Calculated properties

| compound | space group | case | method | result | measured |
|---|---|---|---|---|---|
| Mg₂ZnCdIn₂ | P4̄m2 | - | PBEsol | average volume per atom 23 Å³/atom | - |
| PdPt₅Ag₂ | Immm | uniaxially strained by -1.6% along [001] | HISS | DOS near EF (about ±0.2 eV) 0.611 states/eV per atom; E_strained − E_unstrained 1.877 meV/atom; σ (uniaxial, tension positive) -2.183 GPa | - |
| Cd₄ZnSTe₄ | R3m | - | PBEsol | incompressibility 45 GPa | - |
| SnGeSe₃ | R3̄ | - | TASK | theoretical electronic band gap 0.0 eV | - |
| CoIrGe₂ | Pmn2₁ | - | r2SCAN-L | theoretical electronic band gap 0.0 eV | - |
| YRuGe₃ | I4mm | - | HSE06 | lowest q = 0 optical phonon frequency ν_opt (minus sign if imaginary) 97.64 cm⁻¹ | - |
| MgSiO₃ post-perovskite | Cmcm | strained +2.25% in shear between [010] and [100] | r²SCAN | theoretical electronic band gap 6.0 eV | unstrained MgSiO3 (enstatite, Pbca): band gap = 8.8 eV (300 K, normal-incidence specular reflectance) |
| K₂SnHfSe₄ | P2/m | - | PBEsol | lowest q = 0 optical phonon frequency ν_opt (minus sign if imaginary) 55.52 cm⁻¹ | - |